A surface O atom (bonded to H and Zn, and to Zn of the adsorbate; 0.6 Å above the adsorbate-free surface's top heavy atom) beside the adsorbed product of the step O-ZnEt* + N2O → O-Zn(OEt)* + N2 (earlier: ZnEt2 binds at O-H and loses Et as C2H6) on (0001)-oriented wurtzite-phase ZnO, surface-hydroxylated to 5.6 bridging OH groups/nm² (adsorbed at an areal density of 0.92/nm²) was studied in r2SCAN on r2SCAN+rVV10 geometries (remark: the slab has an unscreened polarization field; the product may have lower forms), where its O Bader charge (ground state) equals -1.29 e and its QTAIM charge of O in the presence of the core hole, including the hole's charge equals -0.79 e. the elementary step CH2N* + * → HCN* + H* on Ni2Al3(10-11) with Al termination was studied in harmonic transition-state theory on rev-vdW-DF2 (remark: this method missed its lab check on barriers), where its log10 of the forward rate coefficient in s⁻¹ at 200 °C equals 1.2, its log10 of the forward rate coefficient in s⁻¹ at 300 °C equals 3.3, its log10 of the forward rate coefficient in s⁻¹ at 400 °C equals 4.8 and its log10 of the reverse rate coefficient in s⁻¹ per surface site at 300 °C, for unit coverages of the reacting species equals 3.5.